Simulation summary

With SCAN, we obtain for Te3MoO12 [Im-3m] (remark: doubtful) a mh* (harmonic average over directions) of 1.266 m_e.

With r2SCAN, we obtain for GaBPAs [R3m] a mh* (harmonic average over directions) of 0.220 m_e.

Calculations on TiSiO4 [P-3m1] with r2SCAN yield a mh* (harmonic average over directions) of 1.164 m_e.

With PBEsol, we obtain for CsRbNaScF6 [P42/mmc] (remark: doubtful) a mh* (harmonic average over directions) of 3.617 m_e.

Calculations on YSc2InN4 [I4/mmm] with LDA (remark: doubtful) yield a mh* (harmonic average over directions) of 0.514 m_e.

With optB86b-vdW, we obtain for LaYAl2O6 [I-42m] a mh* (harmonic average over directions) of 1.091 m_e.

With r2SCAN, we obtain for Ba2ZrSnO6 [P4/mmm] (remark: doubtful) a mh* (harmonic average over directions) of 1.215 m_e.

With TASK, we obtain for SnSi5 [P3m1] a mh* (harmonic average over directions) of 0.188 m_e.

Calculations on Ruddlesden-Popper distrontium titanate [I4/mmm] (under an applied pressure of 8 GPa) with r2SCAN yield a mh* (harmonic average over directions) of 1.457 m_e.

With LDA, we obtain for HfSi5N8 [I-4] (remark: doubtful) a mh* (harmonic average over directions) of 2.149 m_e.

Calculations on K2Si2O5 [I41/a] (+2% biaxial strain in the (110) plane) with PBE+D3 (remark: doubtful) yield a mh* (harmonic average over directions) of 4.149 m_e.

With PBE, we obtain for WMoO6 [P21] (+1% biaxial strain in the (001) plane) (remark: doubtful) a mh* (harmonic average over directions) of 1.922 m_e.